Formula & Space group & Method & Formation enthalpy [eV atom⁻¹] \\
\hline
orthorhombic ordered Hg$_{0.5}$Zn$_{0.5}$S & Pmn2$_1$, orthorhombic & r2SCAN meta-GGA & -0.57 \\